| crystal | space group | functional | remark | formation enthalpy [eV/atom] |
|---|---|---|---|---|
| RuBi2FeO6 | R3 | PBE | doubtful: it includes the strain energy of another functional's geometry | -1.03 |